Crystal, System, Method, Remark, Migration barrier of the pair of substitutional P and a vacancy on Rh sites (along [-101]) [eV], Migration barrier of the pair of substitutional P and a vacancy on Rh sites (along [1-21]) [eV], Migration barrier of the P interstitial or interstitialcy (along [-101]) [eV], Migration barrier of the P interstitial or interstitialcy (along [1-21]) [eV]
P diffusion along the coincidence interface of Rh(111) with Al-terminated α-Al2O3(0001), "coincidence-site match of 3:1 surface cells, θ = 30°, Al2O3 strain -2.2%, -2.2%", RPBE, the same calculation in r2SCAN missed its lab check; an idealized interface; the cell's two interfaces act on each other across the thin layer, 0.74, 0.74, 0.80, 0.80